Calculated properties

| compound | case | functional | remark | relative contribution of the named vibration to the band [%] |
|---|---|---|---|---|
| (101)-oriented alpha-cristobalite SiO₂ with 4.9 Q3 Si-OH surface sites per nm² | band of the bend of OH bonded to Hf and Si (one mode per cell) at the reacting site after the step O-H* + Hf(NEt2)4 → O-Hf(NEt2)3* + HNEt2, supercell cross-section 1.6 nm² | r2SCAN+rVV10 | the product may have lower forms | 66 |